Computed values

Q: What does r²SCAN+D3(BJ)+SOC give for AlRh2Mo (110) [P4/mmm] (9.9 Å film)?
A: The D(E) averaged from about 0.2 eV below to about 0.2 eV above EF is 0.714 states/eV per atom.

Q: What does DFT (r2SCAN) give for a neutral nickel-site vacancy (V_Ni) in NiPtCa2N [P4/mmm] (30-atom cell) (remark: doubtful)?
A: The D(E) averaged from about 0.4 eV below to about 0.4 eV above EF is 0.218 states/eV per atom, the spin polarization ratio near the Fermi energy is -5.95 %, the total magnetization of the cell is 2.01 μ_B and the maximum local spin moment is 0.822 μ_B.